First-principles data

SnCuAg2 (Pmn21, #31), (100) facet, 6.9 Å thick film; MACE-MPA-0 (machine-learned potential); surface energy 0.6 J/m2